Computed values

Calculations on a pair made of magnesium on the gallium site and a phosphorus vacancy in gallium phosphide (charge -3, spin 1/2, about Cs symmetry, nucleus: P with 4 Ga at 2.36 to 2.38 Å, 6.27 Å from the atom with the most spin, mean of 2 alike) with PBEsol on HSE06 geometries (remark: the isotropic part lacks core polarization; in a test radical the isotropic part was over 25% off the all-electron value) yield a ³¹P isotropic hyperfine interaction a_iso of 39.6 MHz and an anisotropic part of the ³¹P hyperfine tensor, (A∥ − a_iso)/2 of 7.51 MHz.